1. ZnCdAl4O8 (Amm2): DFT-PBEsol D_calc 5.391 g cm⁻³, nearest-neighbor distance averaged over all atoms 1.933 angstrom, cell length a 9.634 angstrom, length of lattice vector b 2.831 angstrom, c lattice constant 9.343 angstrom, average distance d_avg from Zn to the 6 nearest atoms 2.177 angstrom